[CCSD(T)//ωB97X-D3(BJ)] WCl2⁺ formation from gas-phase WCl2Br (e⁻ + WCl2Br → WCl2⁺ + Br + 2e⁻) (remark: not checked against measurements): thermodynamic threshold (T = 0 K) = 11.73 eV
[r²SCAN] In-Ga-Zn oxide (amorphous, 5:1:3 metal atomic ratio), O atom (bonded to 1 In, 1 Ga and 2 Zn; 3.30 Å from the defect) at an O vacancy holding one H (charge -1; as H on metal; the missing O was bonded to 2 In, 1 Ga and 1 Zn; nearest metals In at 1.8 Å, In at 1.9 Å, In at 2.7 Å, In at 3.3 Å and Ga at 3.6 Å) (remark: not checked against measurements; a learned potential made the glass; it may ionize in a larger cell; metals trap two of the electrons, and in HSE06 such forms are almost never as stable as charge +1; without the cell's charged background, about 0.2 eV higher per unit of positive charge; with the core hole its sign may differ): initial-state O 1s binding energy relative to the average for oxygen in the defect-free film = 0.21 eV, O 1s binding energy shift in the initial-state approximation, relative to the same atom without the defect = -0.05 eV
[r²SCAN] Zn-substituted InAs (F-43m, 3.7% Zn occupancy on the In site, 6.6×10²⁰ cm⁻³), without spin-orbit coupling, r2SCAN+rVV10 cell size and shape kept as before doping, periodically spaced neutral dopants (remark: not checked against measurements): change in VBM energy due to doping, with the host atom cores as reference = 0.055 eV, VBM spectral weight = 99 %, atom-projected weight of Zn at the valence band edge EV = 1.5 %, CBM shift upon doping, with host-core alignment = 0.060 eV, CBM spectral weight = 100 %, Zn contribution to the conduction band minimum = 1.4 %
[HSE] H interstitial near the interface between HfO2/SiO2 and Si0.75Ge0.25(001) strained to Si, interface 4: Si0.75Ge0.25(001)/SiO2, lower Si0.75Ge0.25 face, 6.6 Å into Si0.75Ge0.25, coordination: 2 Si (q = +1), 1 Si (q = -1) (remark: one site in one model; this method missed its lab check): isotropic Si-29 hyperfine coupling constant of the atom with the largest spin density, charge state 0 = -137.9 MHz
[LAK + Boltzmann transport with a constant mean free path] Ag5Ba (P6/mmm), DFT-r2SCAN optimised crystal structure (remark: the same calculation in r2SCAN missed its lab check; a component's sign depends on the scattering that is assumed; so anisotropic that a polycrystal's value can lie far from the mean): ordinary RH at 295 K (H ∥ a, low-field limit, negative if electron-like) = -1.24 ×10⁻¹⁰ m³/C, ordinary weak-field Hall coefficient at 295 K with the field along the c axis (negative for electron-like carriers) = -7.40 ×10⁻¹⁰ m³/C, direction-averaged initial slope dρ_H/dB of the ordinary Hall resistivity at 295 K (negative if electron-like) = -3.29 ×10⁻¹⁰ m³/C
[r²SCAN] LiTaO3 (R3c), (11-20) surface, LiNbO3-type structure, 15.4 Å slab, relaxed in the 1×1 cell, a cut that shares one atomic plane's atoms between the two sides, with Li and Ta outermost on both sides, for the Ta atom 1.66 Å below the outermost atom (remark: may depend on the slab's thickness; the slab may have begun to change phase, so it may depend on the thickness): outward relaxation relative to the bulk-terminated position = -0.69 angstrom, displacement parallel to the surface from the ideal bulk site = 1.48 angstrom, net Bader charge = 2.78 e, shortest Ta-O interatomic distance = 1.768 angstrom
[r2SCAN-D4//ωB97X-D3(BJ)] gas-phase dissociative electron attachment e⁻ + WF5(OEt) → WF5⁻ + OEt (remark: not checked against measurements; a structure keeps a stray imaginary mode): thermodynamic threshold (T = 0 K) = 1.96 eV
[a collision-limit estimate on ωB97M(2)//PBE0-D3(BJ)] the gas-phase reaction InH2(NEt2) → InH(NEt2) + H (remark: not checked against measurements): upper-bound log10 k(p→∞) at 200 °C, with k in s⁻¹ = -16.4, upper-bound log10 k(p→∞) at 300 °C, with k in s⁻¹ = -10.6, upper-bound log10 k(p→∞) at 400 °C, with k in s⁻¹ = -6.6